Calculated properties

MgNb2O4 in Pnnm; r²SCAN, of the electrons alone, at long wavelengths; birefringence δ 1.372; refractive index (RI) 2.880
LiCaCuSiS4 in P21/c; r²SCAN, of the electrons alone, at long wavelengths; birefringence δ 0.060; refractive index (RI) 2.259
cubic strontium hafnate; PBE0, of the electrons alone, at long wavelengths; birefringence δ 0.000; refractive index (RI) 1.962
CuAu-I Ga0.5Al0.5As; r²SCAN, of the electrons alone, at long wavelengths; birefringence δ 0.001; refractive index (RI) 3.108
SiTeO4 in P21/m, monoclinic; r²SCAN, of the electrons alone, at long wavelengths; birefringence δ 0.245; refractive index (RI) 1.867
Bi2CdTe4 in R-3m, rhombohedral; r²SCAN, of the electrons alone, at long wavelengths; birefringence δ 0.531; refractive index (RI) 4.485
Li2CuTaTe2S2 in Cmm2, orthorhombic; HSE06, of the electrons alone, at long wavelengths; birefringence δ 0.289; refractive index (RI) 2.050
LiAl2Ti2NbO10 in Amm2; r²SCAN, of the electrons alone, at long wavelengths; birefringence δ 0.108; refractive index (RI) 2.041
ordered Ge0.5Si0.5As in Cm, monoclinic; r²SCAN, of the electrons alone, at long wavelengths; birefringence δ 0.575; refractive index (RI) 2.919
HfTiO4 in P-1; r²SCANh, of the electrons alone, at long wavelengths; birefringence δ 0.127; refractive index (RI) 2.241 [experimental value: HfTiO4 (orthorhombic, Pbcn): refractive index 2.08 (film, at 550 nm, as deposited, XPS Hf:Ti 0.48:0.52)]
silicon carbide (SiC) in P6cc, hexagonal; r²SCAN, of the electrons alone, at long wavelengths; birefringence δ 0.068; refractive index (RI) 2.396 [experimental value: SiC (moissanite): refractive index 2.65 (single crystal, synthetic gemstone); SiC (α (4H or 6H)): size of the birefringence 0.043 (single crystal, at 589 nm)]
K2Be2Si3O9 in P21/c, monoclinic; r²SCAN, of the electrons alone, at long wavelengths; birefringence δ 0.004; refractive index (RI) 1.552